compound; space group; case; method; remark; result; lab value
B1 Ga1 P2; P-4m2; Bi incorporated on the P sublattice (Bi_P), 1 out of 16; GW (G0W0@r2SCAN); -; "calculated widest gap near the Fermi level 0.922 eV; calculated gap between filled and empty levels 0.922 eV"; -
Gd3 O7 Ta1; C222₁; Se incorporated on the O sublattice (Se_O) (site 3 of 5), 1 out of 28; HSE; -; "calculated widest gap near the Fermi level 3.763 eV; calculated gap between filled and empty levels 3.763 eV; net spin moment of the cell 84 μB; largest spin moment on one atom 6.934 μB"; -
Cd4 S3 Se3 Zn2; Cm; -; EV93; -; "calculated widest gap near the Fermi level 1.544 eV; calculated gap between filled and empty levels 1.544 eV"; -
Cd5 Hg3 Se6 Te2; P1; neutral Cd-site vacancy (V_Cd) (site 4 of 5), periodic cell with 32 atoms; HSE; -; "calculated widest gap near the Fermi level 0.785 eV; calculated gap between filled and empty levels 0.000 eV"; -
gallium antimonide; -; Ag incorporated on the Ga sublattice (Ag_Ga), 3.7% Ag doping; HSE; doubtful: the moment doesn't fit the electron count, so bands are partly filled on this k-mesh; "calculated widest gap near the Fermi level 0.358 eV; calculated gap between filled and empty levels 0.000 eV; net spin moment of the cell 1.25 μB; largest spin moment on one atom 0.129 μB"; undoped GaSb (sphalerite, F-43m): band gap 0.7 eV
3C-silicon carbide; -; -; HISS; -; "calculated widest gap near the Fermi level 2.743 eV; calculated gap between filled and empty levels 2.743 eV"; band gap 2.36 eV (3C, approximate)
Cl1 Lu1 O4 W1; P-1; -; vdW-DF; -; "calculated widest gap near the Fermi level 3.236 eV; calculated gap between filled and empty levels 3.236 eV"; -
P2 S6 Ti1; R3; neutral interstitial Li atom (Liᵢ), periodic cell with 36 atoms; HSE06+D3(BJ); -; "calculated widest gap near the Fermi level 1.379 eV; calculated gap between filled and empty levels 0.204 eV; net spin moment of the cell 1 μB; largest spin moment on one atom 0.290 μB"; -
Lu2Sn2O7; Fd-3m; Dy substituting for Lu, 1 in 8; HSE; doubtful; calculated widest gap near the Fermi level 4.386 eV; -
tetragonal perovskite potassium manganese trifluoride; I4/mcm; Cr incorporated on the Mn sublattice (Cr_Mn), 1 out of 8; MS-PBEl; -; "calculated widest gap near the Fermi level 1.199 eV; calculated gap between filled and empty levels 1.129 eV"; -
Al3 As8 Ga3 In2; R3m; C incorporated on the As sublattice (C_As) (site 5 of 8), 4.17% C doping; LAK; doubtful; calculated widest gap near the Fermi level 1.083 eV; -
Al2 S2 Se1; I4₁md; -; HSE; -; "calculated widest gap near the Fermi level 3.862 eV; calculated gap between filled and empty levels 3.862 eV"; -